With PBEsol, we obtain for InSnTe₂ (space group P4/mmm) (+1% (001) biaxial strain, out-of-plane dimension fixed) (remark: without LO-TO splitting) a top optical phonon of 102 cm⁻¹. Calculations on Ru₄GeSi₃ (space group R3) with r2SCAN (remark: doubtful: the gap is so narrow that the bands may be inverted) yield a mean electron mass of 1.16 electron masses.